Simulation summary

According to HSE06 on r2SCAN geometries, an O atom (neighbours Ga at 1.87 Å (which has 4 O), Zn at 2.08 Å (4 O), In at 2.18 Å (6 O), In at 2.40 Å (6 O); 2.6 Å from the defect) at an O vacancy (charge +2; the missing O was bonded to 1 In and 2 Ga; nearest metals In at 2.4 Å, Ga at 2.4 Å, Zn at 2.7 Å, Zn at 2.8 Å and Zn at 3.0 Å) in amorphous phase of In-Ga-Zn-O with 1:2:1 cation stoichiometry (remark: such values missed their lab check; a learned potential made the glass) has a C_Q (e²qQ/h) of ¹⁷O of -3.34 MHz and a quadrupole asymmetry parameter η of 0.85.
According to r2SCAN+rVV10, the reaction B-O + HBr → B-Br + H-O of one molecule with one B-O bond in borophosphosilicate glass with three B and two P to 14 Si (modelled as Si28B6P4O75) (at one 1.38 Å bond picked as typical, with the attacked B bonded to 3 O, and the leaving O to 1 B and 1 P at an angle of 142° to the bond, at the transition state) (remark: the glass is a bond-switching model; a higher saddle may lie on the way) has a net Bader charge of the boron atom under attack of 2.36 e, a q_Bader(leaving O) of -1.51 e, an AIM charge on the bromine atom from the reactant molecule of -0.59 e and a Bader charge q(H) of the transferred atom of 0.62 e.
According to r2SCAN on HSE06 geometries, the sulfur–nickel complex (S_Si–Ni_i) in elemental silicon (Si) (charge +1, spin 1/2, about C1 symmetry, nucleus: Ni with 1 S at 2.22 Å and 5 Si at 2.28 to 2.57 Å, part of the defect and with the most spin) (remark: transition-metal guests' couplings missed their lab check; the orbital term is left out, and may be large) has an axial nickel-61 hyperfine coupling constant b (convention A∥ = a + 2b) of 12.0 MHz.
According to r2SCAN+rVV10, the reaction Al(CH3COO)2* + F* + CH3COOH(g) → Al(CH3COO)3* + HF(g) at a top Al atom (originally bonded to 3 O and 3 F) on α-Al2O3(0001) slab with a fluorinated surface holding 15.3 F per nm² (1.37 nm² supercell) (remark: not checked against measurements) has a reaction energy for uptake of the ligand of -0.12 eV.
According to rev-vdW-DF2//r2SCAN+rVV10, the reaction O-Fe(iPr-amd)* + H2S → O-Fe(SH)* + HiPr-amd (co-reactant's ligand exchange; following O-H* + Fe(iPr-amd)2 → O-Fe(iPr-amd)* + HiPr-amd; the grafted Fe is bonded to one O and one OH of the surface; iPr-amd = N,N'-diisopropylacetamidinato) on α-cristobalite SiO2(101) with 4.9 Q3 silanols (single Si-OH) per nm² (1.63 nm² supercell) (remark: r2SCAN+rVV10 missed its lab check on barriers) has an activation energy from the adsorbed state of 0.26 eV, a ΔE_TS with reactants at infinite separation as reference of -0.33 eV, an energy barrier of the reverse surface reaction, from adsorbed products of 1.18 eV and an effective energy barrier including the desorption step (largest climb from any state to any later state) of 1.74 eV.
At the HISS level, the titanium–nitrogen complex (Ti_Hf–N_i) in monoclinic hafnium(IV) oxide (P2_1/c, #14) (N↑ − N↓ equivalent to 0 μB at q = +3 and 1 μB at q = +2, higher-lying local minimum at q = +2) (remark: it has rearranged away from the named sites) shows a configuration coordinate displacement ΔQ for the +3/+2 transition of 1.89 amu^½ Å and a maximum displacement of any atom between the q = +3 and q = +2 geometries of 0.13 angstrom.
At the DFT-PBEsol level, the band of the antisymmetric Si-N stretch of NH bonded to two Si (one mode per cell) at the reacting site after the step Mo(CO)6 → Mo(CO)5* + CO on β-Si3N4(0001) with NH2 and NH coverages of 6.0 and 6.0 nm⁻² (1.5 nm² surface cell) (remark: such values missed their lab check in r2SCAN+rVV10; the product may have lower forms; less sure, as it couples to atoms that were held) shows a harmonic frequency of 917 cm-1.
At the r2SCAN with semicore states level, an O atom (bonded to 2 In and 2 Zn at 1.98 to 2.35 Å) in amorphous In-Ga-Zn oxide (In:Ga:Zn = 2:1:3) (defect-free, quenched sample 7) (remark: such values missed their lab check; a learned potential made the glass) shows a C_Q (e²qQ/h) of ¹⁷O of 2.22 MHz.
At the r2SCAN on r2SCAN+rVV10 geometries level, 2H-MoSe2 (P63/mmc) with F on 6.25% of the Se sites (2.0×10²¹ cm⁻³) (bulk layered crystal, periodic array of neutral dopants, at the undoped r2SCAN+rVV10 lattice, site symmetry m, no spin-orbit coupling) (remark: not checked against measurements; another form is close in energy, and other methods may prefer it) shows a supercell magnetic moment per dopant atom of 1 Bohr magnetons, a local spin moment m_F of 0.04 Bohr magnetons and a spin moment on the atoms adjacent to F of 0.98 Bohr magnetons.
According to ωB97M-V/SMD//B3LYP-D4 with 12 explicit outer waters and a learned potential's vibrations, the aqueous conversion of [Fe(C6H4O2)2(H2O)]²⁻ (square pyramidal, quintet, ligand bound by 4 phenolic O) to [Fe(C6H4O2)2]²⁻ (tetrahedral, quintet, ligand bound by 4 phenolic O) (balanced by liquid water; ligand, in any protonation state: catecholate) (remark: not checked against measurements; unsure by about 10 kJ/mol) has a standard ΔG at 25 °C of 15.0 kJ mol⁻¹.
According to r2SCAN-D4//ωB97X-D3(BJ), the gas-phase addition MoO2(acac)2 + Si2H6 → MoO(SiH3O)(SiH3)(acac)2 (acac: acetylacetonate) (remark: not checked against measurements; a lower saddle may exist) has an activation enthalpy at 298 K relative to the separated reactants on the singlet surface of 147.0 kJ mol⁻¹.
According to CCSD(T)//ωB97X-D3(BJ), the homogeneous gas-phase silylation step SiH2I2 + Si2Cl6 → SiH2ISiCl3 + SiCl3I (remark: not checked against measurements) has a heat of reaction ΔH at 298 K of 1.7 kJ mol⁻¹.
According to DFT-HSE06, an O vacancy with added F near the interface of Al2O3 on In-terminated InAs(001) (0.4 Å into the amorphous Al2O3 from interface 1, the upper cation-terminated (001) face of InAs against Al2O3) (remark: one site in one model; includes a wider rearrangement of the stack; a lower structure may be missing; not checked against measurements) has a F binding energy E_b (free-atom reference, E_F at the InAs VBM, positive = bound) of 5.34 eV, an energy cost of removing the bound F as a free atom with E_F at mid-gap of InAs of 5.46 eV and a BE w.r.t. free F atom (positive = bound, E_F at InAs CB edge) of 5.58 eV.
At the DFT (LDA) level, an uncharged 180° domain wall in an SnS-type monolayer of Ge2SSe (Ge and S above, Ge and Se below) (started between two rows, two walls per 10 cells) (remark: not checked against measurements; the wall may be at a saddle, and functionals differ widely) shows a domain-wall energy per unit length (negative when stripes are favoured) of 46.08 meV/Å, a wall width from the steepest gradient between rows of 6.5 angstrom and a ratio of the peak polar displacement between domain walls to that of the monodomain layer of 0.97.
At the r2SCAN+rVV10 level, the reaction Cl(g) → Cl(surface) on (110) face of W carrying half a monolayer of O adatoms in threefold hollows with 2×1 periodicity, following adsorptive uptake of 3.5 Cl per nm² (1.13 nm² supercell) (remark: this method missed its lab check) shows a mean ΔE_rxn from zero up to this coverage of -3.96 eV.
According to r2SCAN+rVV10, BF3 on an initially clean (110) surface of InP (undissociated, 0.68 molecules/nm²) has a deformation energy of the substrate of 0.25 eV, an E_def(adsorbate) of 1.53 eV, an interaction term of the adsorption energy, with adsorbate and surface in their deformed geometries of -2.63 eV, a non-local van der Waals contribution to the adsorption energy of -0.20 eV, a zero-point vibrational energy difference upon adsorption of -0.01 eV and a top harmonic vibrational wavenumber of the adsorbate of 1206 cm-1.